Calculated properties

* VWO5 in C2/c: HSE06 hybrid DFT (remark: doubtful: it includes the strain energy of another functional's geometry) energy of formation -2.19 eV per atom
* Zr5GaSn3 in P63/mcm, Sn-site As, 1 in 12: OFR2 density of states within about 0.4 eV of the Fermi level 0.613 states/eV per atom
* Nb2In5 in P4/mbm, (100) slab, 10.0 Å film: r2SCAN meta-GGA work function 4.15 eV
* PbS2 in Pa-3: HSE06 hybrid DFT calculated band gap 1.51 eV